{"formula": "monoclinic PdNi3Si4(0 1 2)", "sg": "P21/m", "xc": "DFT (r2SCAN)", "remark": "on (012), with the saddle 0.16 eV below the gas", "barrier to splitting gaseous H2O in r2SCAN [eV]": 0.00}